Computed values

Si dangling bond (two Si and one O back bonds) near the interface of Al-doped HfO$_2$/SiO$_2$/Si(001), 0.4 Å into the Si from interface 4, the lower (001) face of Si against SiO2, total charge 0, reaction: Si• + H2 → Si-H + H
functional: r2SCAN+rVV10
remark: one path at one site in one model; an end point may not be fully relaxed; the same calculation in HSE06 missed its lab check
ΔE$_{rxn}$ (separated reactants → separated products): 0.98 eV

dangling bond on a Ga atom back-bonded to two As and one O, near the interface between Al$_2$O$_3$ and In$_{0.5}$Ga$_{0.5}$As(001) terminated by cations, 0.5 Å into the In0.5Ga0.5As from interface 1, the upper cation-terminated (001) face of In0.5Ga0.5As against Al2O3, total charge 0, reaction: Ga• + HCl → Ga-Cl + H
functional: LC-ωPBE
remark: one path at one site in one model; not checked against measurements
ΔE$_{rxn}$ (separated reactants → separated products): 0.37 eV

SiO2 on Si(001) (model 2), Si dangling bond (backed by three Si, a centre of the Pb family) near the interface, 1.1 Å into the Si from interface 1, total charge 0, reaction: Si• + H2 → Si-H + H
functional: HISS
remark: one path at one site in one model; the same calculation in HSE06 missed its lab check
ΔE$_{rxn}$ (separated reactants → separated products): 1.11 eV